Calculations on an ordered monolayer of the carboxylic acid C7H5F9O2 (R-COOH → RCOO* + ½ H2, R = 1H,1H,2H,2H-perfluorohexyl) on bare Ir(111) (3.14 molecules per nm², 2 per cell) with optB88-vdW on rev-vdW-DF2 geometries (remark: not checked against measurements; noisy by about 0.05 eV) yield a bare-surface work function Φ0 of 5.77 eV.

Calculations on an ordered monolayer of the carboxylic acid C12H24O2 (R-COOH → RCOO* + ½ H2, R = undecyl) on clean Pt(111) (4.28 molecules per square nanometre, with 2 in the computational cell) with optB88-vdW on rev-vdW-DF2 geometries (remark: not checked against measurements; noisy by about 0.05 eV) yield a bare-surface work function Φ0 of 6.00 eV.

Calculations on an ordered monolayer of the thiol C12H26S (R-SH → RS* + ½ H2, R = dodecyl) on bare Ti(0001) (4.49 molecules per nm², 1 per cell) with rev-vdW-DF2 (remark: not checked against measurements; r2SCAN+rVV10's magnetism here may be an artefact) yield a bare-surface work function Φ0 of 4.58 eV.

With optB88-vdW on rev-vdW-DF2 geometries, we obtain for an ordered monolayer of the carboxylic acid C7H6O2 (R-COOH → RCOO* + ½ H2, R = phenyl) on clean Cu(110) (3.19 molecules per square nanometre, with 2 in the computational cell) (remark: not checked against measurements; noisy by about 0.05 eV) a bare-surface work function Φ0 of 4.76 eV.

With optB88-vdW on rev-vdW-DF2 geometries, we obtain for an ordered monolayer of the amine C18H39N (R-NH2 → RNH2*, R = octadecyl) on bare Ag(111) (5.56 molecules per nm², 2 per cell) (remark: not checked against measurements; noisy by about 0.05 eV) a bare-surface work function Φ0 of 4.77 eV.

With optB88-vdW on rev-vdW-DF2 geometries, we obtain for an ordered monolayer of the sulfonic acid C8H18O3S (R-SO3H → RSO3* + ½ H2, R = octyl) on clean Al(111) (3.63 molecules per square nanometre, with 1 in the computational cell) (remark: not checked against measurements; noisy by about 0.05 eV) a bare-surface work function Φ0 of 4.23 eV.

Calculations on an ordered monolayer of the carboxylic acid C7H6O2 (R-COOH → RCOO* + ½ H2, R = phenyl) on clean Ta(110) (4.35 molecules per square nanometre, with 2 in the computational cell) with BEEF-vdW on rev-vdW-DF2 geometries (remark: not checked against measurements) yield a bare-surface work function Φ0 of 5.00 eV.

With optB88-vdW on rev-vdW-DF2 geometries, we obtain for an ordered monolayer of the phosphonic acid C2H7O3P (R-PO(OH)2 → RPO3H* + ½ H2, R = ethyl) on clean Au(111) (3.43 molecules per square nanometre, with 1 in the computational cell) (remark: not checked against measurements; noisy by about 0.05 eV; without the herringbone reconstruction) a bare-surface work function Φ0 of 5.47 eV.